Simulation summary

Crystal  System  Theory  Remark  Result
Si(100)(2×1) with two H atoms per dimer (one on each Si)  etch step (*Si)2(*SiH)SiF + HF(g) + H2O(g) → (*Si)(*SiH)SiF2 + *SiH + H2O(g) (HF breaking the Si-Si back bond, with H2O as the proton's relay; doped with As; As in place of a subsurface Si, two bonds from the site), computational cell spanning 1.18 nm² in the surface plane  r²SCAN+rVV10  a state is metallic, and so sensitive to the k-mesh; for very heavy doping, and the dopant's effect is uncertain by about 0.1 eV  ZPE contribution to the overall reaction energy (reactants and products both separated) 0.02 eV
(100)-(2×1) Si₀.₅Ge₀.₅ with one Cl on each dimer atom  etch step (*Ge)(*Si)GeCl2 + Cl(g) → (*Ge)GeCl3 + *Si• (Cl• breaking the Ge-Si back bond, from the Ge side; once the site has reacted with 1 Cl2), at a site where one Ge atom starts bonded to Cl at 2.18, Cl at 2.27, Si at 2.44, Ge at 2.53 Å, 1.22 nm² cell  r²SCAN+rVV10  includes the strain of a crowded layer; one random arrangement of the alloy; the path was followed in a higher electronic state; without the halogen atom's spin-orbit coupling  zero-point contribution to the reaction energy, referenced to the separated reactants and taken to the product 0.04 eV
Ge(111), with one H on each top Ge atom  etch step (*Ge)Ge(OH)3 + H2O(g) + NH3(g) → *GeH + Ge(OH)4(g) + NH3(g) (H2O breaking the last Ge-Ge back bond, with NH3 as the proton's relay; once the site has reacted with 2 H2O), 1.25 nm² cell  r²SCAN+rVV10  may include the relief of strain in an etched pit  ZPE contribution to the overall reaction energy (reactants and products both separated) -0.03 eV